* bare Cu(111) versus amorphous TiO2 with 4.1 OH per nm², initial uptake of bis(cyclopentadienyl)dimethylhafnium with no inhibitor, precursor at 10 Pa: transition-state theory on r2SCAN+rVV10 (no better than guessing on published processes) (remark: this method missed its lab check on sticking probabilities; first steps on ideal surfaces, not a film's selectivity; one patch of a glass that a learned potential made; the limits are for a further step that takes 1 s or no time; this approach missed its lab check on selectivity; uptake on Cu(111) may be too high) minimum log10 ratio of the uptake rate on Cu(111) to that on TiO2 at 150 °C -6.3, minimum log10 ratio of the uptake rate on Cu(111) to that on TiO2 at 250 °C -5.9, minimum log10 ratio of the uptake rate on Cu(111) to that on TiO2 at 350 °C -5.2, orders of magnitude by which uptake on Cu(111) is faster than on TiO2 at 150 °C, upper limit -2.3, orders of magnitude by which uptake on Cu(111) is faster than on TiO2 at 250 °C, upper limit -2.9